{"formula": "tetragonal Sr2GeO4", "sg": "I4/mmm", "xc": "HSE06", "calculated widest gap near the Fermi level [eV]": 4.612, "calculated gap between filled and empty levels [eV]": 4.612}
{"formula": "triclinic Pb3SeTe2", "sg": "P-1", "xc": "HSE06", "calculated widest gap near the Fermi level [eV]": 0.925, "calculated gap between filled and empty levels [eV]": 0.925}
{"formula": "trigonal In2AlP3", "sg": "P3m1", "case": "point defect Se_P (site 2 of 6), doped with 4.17% selenium", "xc": "HSE06", "calculated widest gap near the Fermi level [eV]": 1.524, "calculated gap between filled and empty levels [eV]": 0.000}
{"formula": "Ca2Ga2O5", "sg": "Ima2", "xc": "PBE0-1/3", "calculated widest gap near the Fermi level [eV]": 5.566, "calculated gap between filled and empty levels [eV]": 5.566}
{"formula": "monoclinic Cs2PtP2", "sg": "C2/c", "xc": "HSE06", "calculated widest gap near the Fermi level [eV]": 1.458, "calculated gap between filled and empty levels [eV]": 1.458}
{"formula": "trigonal KAgZrF6", "sg": "P312", "xc": "r2SCAN", "calculated widest gap near the Fermi level [eV]": 3.874, "calculated gap between filled and empty levels [eV]": 3.874}
{"formula": "monoclinic Mg2Cd3HgS6", "sg": "Cm", "xc": "HSE06", "calculated widest gap near the Fermi level [eV]": 2.370, "calculated gap between filled and empty levels [eV]": 2.370}
{"formula": "CdZnSnSe4", "sg": "I-4", "case": "neutral Sn vacancy, 35-atom cell", "xc": "DD-RSH-CAM", "remark": "doubtful", "calculated widest gap near the Fermi level [eV]": 1.102}
{"formula": "chalcopyrite AgAlS2", "sg": "I-42d", "case": "B substituting for Al, 1 in 10", "xc": "HSE06", "calculated widest gap near the Fermi level [eV]": 3.156, "calculated gap between filled and empty levels [eV]": 3.156, "measured": "undoped AgAlS2 (chalcopyrite, I-42d): band gap 3.13 eV"}
{"formula": "hawleyite (CdS)", "case": "point defect Pt_Cd, 1 out of 16", "xc": "WC", "remark": "doubtful", "calculated widest gap near the Fermi level [eV]": 0.276, "measured": "undoped CdS (sphalerite, F-43m): band gap 2.42 eV (298 K)"}
{"formula": "Hf2Zr2S5Se3", "sg": "Pm", "case": "neutral Se vacancy (site 3 of 3), 24-atom cell", "xc": "TASK", "calculated widest gap near the Fermi level [eV]": 0.488, "calculated gap between filled and empty levels [eV]": 0.000}
{"formula": "orthorhombic Ga3Al3PSb5", "sg": "Pmm2", "case": "point defect Te_Sb (site 4 of 5), 1 out of 10", "xc": "r2SCAN", "calculated widest gap near the Fermi level [eV]": 0.754, "calculated gap between filled and empty levels [eV]": 0.000}